Computed values

[transition-state theory on ωB97M-V//r²SCAN+rVV10 with a CCSD(T) cluster correction] α-cristobalite SiO2(101) with 4.9 single Si-OH groups per nm², reaction O-H* + Si2Cl6 → O-Si(SiCl3)Cl2* + HCl (first ligand exchange; SiCl3 = trichlorosilyl), surface cell area 1.63 nm² (remark: r2SCAN+rVV10 missed its lab check on barriers): lg(r/s⁻¹) per free surface site, gas → TS, 1 Torr, 100 °C = -3.9, lg(r/s⁻¹) per free surface site, gas → TS, 1 Torr, 200 °C = -3.2, lg(r/s⁻¹) per free surface site, gas → TS, 1 Torr, 300 °C = -2.8, lg(r/s⁻¹) per free surface site, gas → TS, 1 Torr, 400 °C = -2.5, common logarithm of the rate constant in s⁻¹ for the adsorbed reactant to cross the barrier at 100 °C = 0.7, common logarithm of the rate constant in s⁻¹ for the adsorbed reactant to cross the barrier at 200 °C = 3.0
[PBEsol ΔSCF on r²SCAN+rVV10 geometries] uncovered (111) face of copper, Cl atom (in Cl3Hf; bonded to Hf; one of 3 alike) of the adsorbed product of the step HfCl4 → HfCl3* + Cl*, at a coverage of 1.14/nm² (remark: its lab check passed, but had no case like this; the product may have lower forms): Cl 2p3/2 core-level binding energy (CLBE, Fermi-level reference, aligned to one measured peak) = 198.89 eV
[ωB97X-D3(BJ)] gaseous Pd(acac)2⁺, doublet, cation of: bis(acetylacetonato)palladium: shortest centre–ligand Pd–O bond distance = 1.934 Å, longest center-to-ligand Pd–O distance = 2.030 Å, smallest O–Pd–O bond angle = 87 °, maximum bond angle θ(O-Pd-O) = 178 °
[scalar-relativistic r²SCAN] isolated Kr⁰–Pd⁰ atom pair, for the lowest-energy unrestricted determinant found: twice the total spin projection (2S_z) at 0.9 Å = 0.00, twice the total spin projection (2S_z) at 1 Å = 0.00, twice the total spin projection (2S_z) at 1.1 Å = 0.00, twice the total spin projection (2S_z) at 1.2 Å = 0.00, twice the total spin projection (2S_z) at 1.3 Å = 0.00, twice the total spin projection (2S_z) at 1.4 Å = 0.00
[RPBE] CsCl-type RuSi (#221): lattice parameter a = 2.950 Å; vs experiment: a = 2.9 Å (α, CsCl type)
[ωB97M-V//ωB97X-D3(BJ)] gas-phase dissociation HfF2(NMe2)2⁺ → HfF(NMe2)2⁺ + F (remark: not checked against measurements): energy of dissociation at 0 K = 5.20 eV
[HSE06 ΔSCF on r²SCAN geometries] InGaZnO4 (P2/m), Sn on Ga's site next to interstitial O, Ga and Zn ordered in rows, charge -1, atom: O with 2 Zn at 1.87 to 1.88 Å, 1 Sn at 1.93 Å and 1 O at 2.44 Å, part of the defect (remark: such values missed their lab check): O 1s core-level binding energy shift relative to the average over O sites in the perfect crystal = -2.21 eV
[PBEsol ΔSCF on r²SCAN geometries] wurtzite GaN (P63mc), interstitial Cu, charge +1, atom: N with 4 Ga at 1.94 to 2.05 Å and 1 Cu at 2.00 Å, 2.0 Å from the defect (remark: such values missed their lab check): N 1s core-level shift relative to the perfect crystal = 0.56 eV
[B3LYP-D4/C-PCM with 12 explicit outer waters] water-solvated [TiF2(OH)2(H2O)2] complex, octahedrally coordinated, singlet spin state: mean bond length ⟨Ti–F⟩ = 1.897 Å, mean titanium–oxygen distance for coordinated OH⁻ = 1.804 Å, mean Ti–O(aqua) distance = 2.284 Å, number of H-bonds donated by the solute to the outer waters = 6, number of hydrogen bonds accepted from outer-sphere water molecules = 4
[r²SCAN+rVV10] slab model of the monoclinic HfO2 (010) surface (P21/c, free-standing, 6 cation layers), ε_∥ = +3% (biaxial), no surface passivation (remark: this method missed its lab check): (d_1,2 − d_bulk)/d_bulk for cation planes numbered from the surface (mean over both sides of the slab) = -8.1 %, (d_2,3 − d_bulk)/d_bulk for cation planes numbered from the surface (mean over both sides of the slab) = 2.5 %, (d_3,4 − d_bulk)/d_bulk for cation planes numbered from the surface (mean over both sides of the slab) = -0.6 %
[r²SCAN+rVV10] wurtzite AlN with Sc on 50% of the cation sites, with the dopants confined to every second basal plane, stress-free, Al24Sc24N48 cell, single domain: unrelaxed-ion elastic constant C33 = 321 GPa
[transition-state theory on rev-vdW-DF2//r²SCAN+rVV10] clean (0001) facet of Ru, reaction Ru(chd)(CO)3 → Ru(chd)(CO)2* + CO* (Ru(chd)(CO)3 = tricarbonyl(1,3-cyclohexadiene)ruthenium) at a full inhibitor layer of butanal (bound by butanal → C4H7O* + ½ H2; 3.8 per nm²), in-plane cell area 1.57 nm², pressure of the gas 10 Pa (remark: not checked against measurements; a product has no bond to the surface, and might desorb; an unconfirmed saddle; with estimated vibrations): common logarithm of the rate coefficient for the reverse process (per second) at 250 °C = -1.6